First-principles data

InGaS2 (space group R3m), Sn substituting for Ga, 1 in 7
functional: LDA
remark: doubtful: it includes the strain energy of another functional's geometry
substitution energy: 1.45 eV